Simulation summary

PBEsol on HSE06 geometries gives the (In_Hf–Zr_Hf) defect complex in monoclinic hafnium oxide (charge state +1, total spin 1, approximate point group C1) a sum of Hf atomic spin populations of -0.05 electrons, a sum of In atomic spin populations of 0.00 electrons, a sum of O atomic spin populations of 2.07 electrons and a sum of Zr atomic spin populations of -0.01 electrons.

HSE06 hybrid DFT gives the (N_O–N_O) defect complex in HZO (Pc) (polar o-phase, (001)-layered Hf/Zr superlattice, q = +3, spin-1/2, sites: O with 2 Hf + 1 Zr at 2.11 Å on average, and O with 2 Hf + 2 Zr at 2.19 Å on average, ~C1 local symmetry) a sum of Hf atomic spin populations of 0.04 electrons, a sum of N atomic spin populations of 0.78 electrons, a sum of O atomic spin populations of 0.12 electrons and a sum of Zr atomic spin populations of 0.06 electrons.